[r²SCAN+rVV10] α-quartz SiO2(10-10) with 7.6 vicinal silanols per nm², reaction O-H* + InMe3 → O-InMe2* + CH4 (first ligand exchange), 1.31 nm² surface cell (remark: this method missed its lab check on barriers): transition-state energy relative to the adsorbed state = 0.37 eV, energy of the transition state above the separated reactants = -0.43 eV, reverse activation energy from the adsorbed products = 1.91 eV, overall energy barrier including desorption (largest rise from any state to a later one) = 0.37 eV